Crystal  Symmetry  System  Method  Result
RbKScSbTe4  #10  -  mBEEF  energy of mixing ΔE_mix (reference states: K2ScSbTe4 and Rb2ScSbTe4, both in space group P2/m) 5.604 meV/atom
Y2Ir5P2  P4/mmm  -  GGA-PBEsol  near-Fermi-level density of states (DOS, window half-width ≈ 0.4 eV) 0.362 states/eV per atom
In2Au2Sn  #164  (10-10) slab, 11.9 Å thick film  r2SCAN+SOC  calculated energy gap 0.00 eV
CaRhNiSi2  #119  -  MACE-MPA-0 (machine-learned potential)  lowest Γ-point phonon frequency excluding acoustic modes (imaginary reported as negative) 141.5 cm-1